DFT results

adsorbed Ti monomer on Ag(111) stretched biaxially by 3% / r2SCAN+rVV10 / d<sub>min</sub>(adatom–Ag) at the lowest-energy adsorption site: 2.72 Å / adatom height at the lowest-energy site, relative to the outermost atom of the clean surface: 2.01 Å / q<sub>Bader</sub> at the most stable adsorption site: 0.83 e / absolute Hirshfeld spin moment of the adatom at its most stable site: 2.43 Bohr magnetons / hcp−fcc hollow-site energy difference: -0.011 eV
amorphous indium gallium zinc oxide with an atomic ratio of In:Ga:Zn = 2:3:1, O atom (neighbours Ga at 1.86 Å (which has 4 O), Zn at 1.88 Å (4 O), In at 2.10 Å (6 O)), melt-quench model no. 8, without defects / HSE06 ΔSCF on r2SCAN geometries (remark: not checked against measurements; a learned potential made the glass) / O 1s core-level binding energy shift relative to the O average in the defect-free film: -0.30 eV